Calculated properties

formula & symmetry & system & functional & remark & CBM effective mass [m₀] & experimental value \\
\hline
cubic perovskite CaHfO$_{3}$ & Pm$\bar{3}$m & - & PBEsol & - & 0.49 & - \\
K$_{2}$AgInF$_{6}$ & Fm$\bar{3}$m & - & PBEsol & - & 0.47 & - \\
BaCaRe2H18 & P-3m1 & - & PBE & - & 1.56 & - \\
GeSiN$_{2}$O & P2$_{1}$ & biaxially strained by -0.75% in the (100) plane & r²SCAN & - & 0.42 & - \\
monoclinic ZnWO$_{4}$ & - & under uniaxial strain of +1% in the [010] direction & PBE & doubtful: the differences between the cells may be largely numerical noise or rounding & 1.24 & - \\
CsMnCl$_{3}$ & R$\bar{3}$m & under uniaxial strain of -1.5% in the [1$\bar{1}$00] direction & PBEsol & not the ground state & 1.42 & - \\
SnBiSbTe$_{4}$ & - & two-dimensional (2D) nanosheet, in-plane ε$_{xx}$ = ε$_{yy}$ = +1.5% & PW91 & - & 0.10 & - \\
NaAgCl2 & P-3m1 & - & PW91 & - & 0.41 & - \\
Ta$_{3}$VN$_{4}$O$_{4}$ & Cm & lattice fixed to that of Ta$_{3}$NbN$_{4}$O$_{4}$ & LDA+U & doubtful & 1.49 & - \\
Sr2BiNbO6 & Pmm2 & - & PBEsol & - & 1.79 & - \\
Sr$_{2}$HfSnO$_{6}$ & I4/m & - & PBEsol & - & 0.37 & - \\
HfTiBr$_{5}$Cl$_{3}$ & P1 & biaxially strained by +1.5% in the (001) plane & PBE+D3(BJ) & doubtful & 3.76 & - \\
cubic LaAlO3 & Pm-3m & +3% uniaxial strain along [110] & r2SCAN+D3(BJ) & - & 0.54 & - \\
Li$_{2}$TaNbO$_{6}$ & R$\bar{3}$ & - & PBE & - & 0.63 & - \\
baddeleyite TiO$_{2}$ & - & - & PBEsol & - & 1.82 & TiO2 (anatase, I41/amd): electron mass 1 m_e (single crystal) \\
NaLaScNbO6 & C2/m & +3% uniaxial strain along [100] & r²SCAN & doubtful & 0.92 & - \\
NbVO$_{5}$ & Cm & -3.6% (001) biaxial strain, out-of-plane dimension fixed & r²SCAN & - & 1.66 & - \\
PbBi2HfO6 & Pmm2 & - & r²SCAN & - & 0.57 & - \\
Cu$_{4}$SiCS$_{6}$ & C2 & - & PBE & doubtful & 0.96 & - \\
Mg$_{2}$Zn$_{3}$O$_{5}$ & Imm2 & +1% (001) biaxial strain, out-of-plane dimension fixed & r²SCAN & - & 0.28 & - \\
CdSnS$_{2}$ & R3m & +1.5% [1$\bar{1}$00] uniaxial strain, lateral dimensions fixed & PBE+D3(BJ) & - & 0.66 & - \\
Ga$_{4}$Cl$_{7}$ & R$\bar{3}$m & under 6 GPa & mBJ & - & 0.69 & - \\
SnSi7Ge8 & Cm & -1.2% biaxial strain in the (100) plane & LDA & doubtful: the gap is so narrow that the bands may be inverted & 0.27 & - \\
YCuTi2O6 & Pmn21 & - & r²SCAN & doubtful & 3.89 & - \\